First-principles data

Within HSE06, an O vacancy with added 2 H near the interface of amorphous SiO2 on amorphous InGaZnO4 (0.7 Å into the amorphous InGaZnO4 from interface 2) (remark: one site in one model; a lower structure may be missing; the passivant doesn't stay bonded at the defect; includes a wider rearrangement of the stack; an unsure charge correction; its depth differs with its charge; not checked against measurements) is found to have a passivation reaction energy at the midgap Fermi level of amorphous InGaZnO4, chemical potential set by H2 molecules (negative if exothermic) of -3.59 eV.